Computed values

DFT (r2SCAN) gives the complex formed by oxygen-site sulfur and nitrogen at an interstitial site in m-HfO$_{2}$ (remark: S_O–N_i(+8) may not be converged; S_O–N_i can rearrange into a lower defect; the host may rearrange around S_O(+6); S_O(+6) may not be converged; N_i can rearrange into a lower defect; a level of S_O–N_i may be missing) an association energy (S$_{\mathrm{O}}^{6+}$ + N$_{\mathrm{i}}^{2+}$ → (S$_{\mathrm{O}}$–N$_{\mathrm{i}}$)$^{8+}$, positive = bound) of -1.77 eV.

DFT (r2SCAN) predicts that the complex formed by silicon-site phosphorus and silicon-site vanadium in 4H-SiC in #186 has an association energy (P$_{\mathrm{Si}}^{+}$ + V$_{\mathrm{Si}}^{+}$ → (P$_{\mathrm{Si}}$–V$_{\mathrm{Si}}$)$^{2+}$, positive = bound) of -0.43 eV, an association energy (P$_{\mathrm{Si}}^{+}$ + V$_{\mathrm{Si}}^{0}$ → (P$_{\mathrm{Si}}$–V$_{\mathrm{Si}}$)$^{+}$, positive = bound) of 0.09 eV and an association energy (P$_{\mathrm{Si}}^{+}$ + V$_{\mathrm{Si}}^{-}$ → (P$_{\mathrm{Si}}$–V$_{\mathrm{Si}}$)$^{0}$, positive = bound) of 0.54 eV.

PBE0 predicts that the complex formed by indium-site gallium and hydrogen at an interstitial site in bixbyite In$_{2}$O$_{3}$ in #206 has an association energy (Ga$_{\mathrm{In}}^{0}$ + H$_{\mathrm{i}}^{+}$ → (Ga$_{\mathrm{In}}$–H$_{\mathrm{i}}$)$^{+}$, positive = bound) of 0.24 eV.

DFT (r2SCAN) predicts that the complex formed by hafnium-site strontium and hafnium-site strontium in HfZrO$_{4}$ in #7 (ordered alloy) (remark: the host may rearrange around Sr_Hf–Sr_Hf(+1); a lower state of Sr_Hf–Sr_Hf(+1) may be missing; the host may rearrange around Sr_Hf(+1)) has an association energy (Sr$_{\mathrm{Hf}}^{0}$ + Sr$_{\mathrm{Hf}}^{+}$ → (Sr$_{\mathrm{Hf}}$–Sr$_{\mathrm{Hf}}$)$^{+}$, positive = bound) of 0.74 eV.

PBE0 gives the complex formed by gallium-site silicon and gallium-site tin in β-Ga$_{2}$O$_{3}$ in #12 an association energy (Si$_{\mathrm{Ga}}^{+}$ + Sn$_{\mathrm{Ga}}^{+}$ → (Si$_{\mathrm{Ga}}$–Sn$_{\mathrm{Ga}}$)$^{2+}$, positive = bound) of -0.30 eV.

hybrid DFT (HSE06) predicts that the complex formed by nitrogen-site sulfur and a nitrogen-site vacancy in c-BN (remark: S_N–v_N can rearrange into a lower defect; v_N can rearrange into a lower defect) has an association energy (S$_{\mathrm{N}}^{+}$ + v$_{\mathrm{N}}^{+}$ → (S$_{\mathrm{N}}$–v$_{\mathrm{N}}$)$^{2+}$, positive = bound) of -0.21 eV and an association energy (S$_{\mathrm{N}}^{+}$ + v$_{\mathrm{N}}^{0}$ → (S$_{\mathrm{N}}$–v$_{\mathrm{N}}$)$^{+}$, positive = bound) of 1.15 eV.

hybrid DFT (HSE06) predicts that the complex formed by zirconium-site calcium and zirconium-site hafnium in monoclinic ZrO$_{2}$ has an association energy (Fermi level in the middle of the gap, positive = bound) of 0.02 eV and an association energy (Fermi level at the conduction band minimum, positive = bound) of 0.02 eV.

hybrid DFT (HSE06) predicts that Y on Al's site next to Y on Al's site in alpha-Al2O3 in R-3c has an association energy (Y$_{\mathrm{Al}}^{+}$ + Y$_{\mathrm{Al}}^{+}$ → (Y$_{\mathrm{Al}}$–Y$_{\mathrm{Al}}$)$^{2+}$, positive = bound) of 0.05 eV, an association energy (Y$_{\mathrm{Al}}^{0}$ + Y$_{\mathrm{Al}}^{+}$ → (Y$_{\mathrm{Al}}$–Y$_{\mathrm{Al}}$)$^{+}$, positive = bound) of 0.26 eV, an association energy (Y$_{\mathrm{Al}}^{0}$ + Y$_{\mathrm{Al}}^{0}$ → (Y$_{\mathrm{Al}}$–Y$_{\mathrm{Al}}$)$^{0}$, positive = bound) of 0.10 eV and an association energy (Y$_{\mathrm{Al}}^{0}$ + Y$_{\mathrm{Al}}^{0}$ + e⁻ → (Y$_{\mathrm{Al}}$–Y$_{\mathrm{Al}}$)$^{-}$, positive = bound) of 0.34 eV.

hybrid DFT (HSE06) gives the complex formed by oxygen-site fluorine and hydrogen at an interstitial site in alpha-quartz SiO$_{2}$ (remark: the host may rearrange around F_O(0)) an association energy (neutral defects, positive = bound) of 4.43 eV.

hybrid DFT (HSE06) predicts that the complex formed by zinc-site magnesium and fluorine at an interstitial site in InGaZnO$_{4}$ in #10 (ordered alloy) (remark: Mg_Zn–F_i(+1) can rearrange into a lower defect; Mg_Zn–F_i can rearrange into a lower defect; the host may rearrange around Mg_Zn–F_i(+1); F_i(+1) can rearrange into a lower defect; F_i can rearrange into a lower defect) has an association energy (Mg$_{\mathrm{Zn}}^{0}$ + F$_{\mathrm{i}}^{+}$ → (Mg$_{\mathrm{Zn}}$–F$_{\mathrm{i}}$)$^{+}$, positive = bound) of 0.29 eV.

hybrid DFT (HSE06) gives As on Ge's site next to a vacancy of Ge in rutile GeO2 in P42/mnm (remark: the host may rearrange around As_Ge–v_Ge(0); As_Ge–v_Ge can rearrange into a lower defect; the host may rearrange around v_Ge(-1); v_Ge can rearrange into a lower defect) an association energy (As$_{\mathrm{Ge}}^{+}$ + v$_{\mathrm{Ge}}^{-}$ → (As$_{\mathrm{Ge}}$–v$_{\mathrm{Ge}}$)$^{0}$, positive = bound) of 1.01 eV.

DFT (r2SCAN) predicts that Sb on Si's site next to a vacancy of Si in diamond cubic Si in Fd-3m (remark: the host may rearrange around v_Si(-2)) has an association energy (Sb$_{\mathrm{Si}}^{+}$ + v$_{\mathrm{Si}}^{2-}$ → (Sb$_{\mathrm{Si}}$–v$_{\mathrm{Si}}$)$^{-}$, positive = bound) of 1.72 eV.